DFT results

r²SCAN+rVV10 shifted to the HSE06 gap gives Fr5NpO6 (C2/m) a refractive index at long wavelengths of 1.92, an electronic permittivity of 3.68, a refractive index at 589 nm of 1.96, a birefringence at long wavelengths of 0.026, a birefringence at 589 nm of 0.029 and a Abbe number of 28.
r²SCAN gives F6 Rb1 Sc1 Sr1 (Imma) a quadrupole coupling size (Sr) of 65.8 MHz, a highest NQR line (Sr) of 10.2 MHz, a field gradient Vzz (Sc) of 5.80 ×10²¹ V/m², a field gradient's asymmetry (Sc) of 0.13, a quadrupole coupling size (Sc) of 30.9 MHz and a highest NQR line (Sc) of 6.60 MHz.
r²SCAN gives colusite Cu13Ge3MoS16 a field gradient Vzz (Ge) of 0.25 ×10²¹ V/m², a field gradient's asymmetry (Ge) of 0.00, a quadrupole coupling size (Ge) of 1.19 MHz, a highest NQR line (Ge) of 0.199 MHz and a field gradient Vzz (Mo) of 0.00 ×10²¹ V/m².
HSE06 gives barium cuprate (Cmcm) a calculated least direct gap of 3.24 eV.